First-principles data

PBE run on Na2SnO3 (space group C2/m) finished: net magnetic moment = 0.00 μB/atom